{"formula": "orthorhombic Rb2NaTiF6", "sg": "Immm", "xc": "r2SCAN+U shifted to the HSE06 gap", "E_onset (direct absorption, α = 1/μm) [eV]": 8.00, "calculated blueshift of the absorption onset from the bandgap [eV]": 4.75, "E_onset (direct absorption, α = 10/μm) [eV]": 8.21, "589 nm absorption coefficient due to k-conserving transitions [per μm]": 0.00, "ideal PCE at 0.5 μm absorber thickness (direct transitions only) [%]": 0.2}
{"formula": "KLiThTe3", "sg": "Cmcm", "xc": "r2SCAN+rVV10 shifted to the HSE06 gap", "calculated blueshift of the absorption onset from the bandgap [eV]": 0.34, "E_onset (direct absorption, α = 10/μm) [eV]": 2.78, "589 nm absorption coefficient due to k-conserving transitions [per μm]": 0.00, "ideal PCE at 0.5 μm absorber thickness (direct transitions only) [%]": 11.1}
{"formula": "tetragonal NbP2Se8", "sg": "P-4n2", "xc": "r2SCAN+rVV10", "band gap pressure coefficient [meV/GPa]": -106, "calculated band gap volume deformation potential [eV]": 1.60, "calculated volume deformation potential of the minimum direct band gap [eV]": 1.57, "K [GPa]": 15.2}
{"formula": "monoclinic Cs2TiH4F10", "sg": "P21/c", "xc": "HSE", "calculated minimum direct energy gap [eV]": 7.14, "calculated energy gap including spin-orbit interaction [eV]": 7.14}
{"formula": "monoclinic C15H11N3O3", "sg": "Cc", "xc": "r2SCAN+rVV10", "electron effective mass [m_e]": 12.00}
{"formula": "Pd4Ag", "sg": "Immm", "xc": "r²SCAN", "Bader volume averaged over Pd sites [Å^3]": 15.4, "Bader volume averaged over Ag sites [Å^3]": 15.1}
{"formula": "monoclinic GdRuO4", "sg": "C2/c", "xc": "r²SCAN", "Bader volume averaged over Gd sites [Å^3]": 14.0, "Bader volume averaged over Ru sites [Å^3]": 10.3, "Bader volume averaged over O sites [Å^3]": 12.3}
{"formula": "monoclinic LiSn2IBr4", "sg": "C2/m", "xc": "r2SCAN with spin–orbit coupling", "spin splitting of the valence band [meV]": 0.00, "linear-in-k valence-band spin-splitting parameter [eV Å]": 0.00, "CB spin splitting [meV]": 0.00, "coefficient α of the linear-in-k spin splitting in the conduction band [eV Å]": 0.00}
{"formula": "monoclinic La3Cu2Sn4", "sg": "C2/m", "xc": "r²SCAN", "ε′(633 nm)": 2.3, "imaginary part of the dielectric constant at a wavelength of 633 nm": 15}
{"formula": "HfTiNi", "sg": "Cmcm", "xc": "r²SCAN", "ρλ figure of merit along the worst transport axis [×10⁻¹⁶ Ω m²]": 13.5}
{"formula": "Cs6InAs3", "sg": "P21/m", "xc": "r2SCAN+rVV10 shifted to the HSE06 gap", "refractive index at 589 nm for light polarized along b": 2.93, "index of refraction for c-polarized light (589 nm)": 3.24, "refractive index at 589 nm normal to the bc plane": 3.73}
{"formula": "tetragonal Cu5Au2Si", "sg": "I4/mmm", "xc": "r²SCAN", "average QTAIM charge of Cu [e]": 0.13, "average QTAIM charge of Au [e]": -0.38, "average QTAIM charge of Si [e]": 0.11}
{"formula": "triclinic C13H14BN3O", "sg": "P1", "xc": "r2SCAN+rVV10", "C45 [GPa]": 0.6, "C46 [GPa]": -2.3, "C56 [GPa]": -0.5}
{"formula": "monoclinic AgP3S6", "sg": "P2/c", "xc": "r2SCAN with spin–orbit coupling", "spin splitting of the valence band [meV]": 0.00, "linear-in-k valence-band spin-splitting parameter [eV Å]": 0.00, "CB spin splitting [meV]": 0.00, "coefficient α of the linear-in-k spin splitting in the conduction band [eV Å]": 0.00}
{"formula": "tetragonal Y2Ni4Ge3P", "sg": "P4mm", "xc": "r²SCAN", "average QTAIM charge of Y [e]": 1.73, "average QTAIM charge of Ni [e]": -0.28, "average QTAIM charge of Ge [e]": -0.48, "average QTAIM charge of P [e]": -0.91}
{"formula": "monoclinic Ba3Ga2Te6", "sg": "C2/c", "xc": "r2SCAN+rVV10", "ΔE_hull [meV/atom]": 37, "E_coh [eV atom⁻¹]": 3.85, "theoretical density [g/cm³]": 5.44, "energy of formation including the spin-orbit interaction [eV atom⁻¹]": -1.318}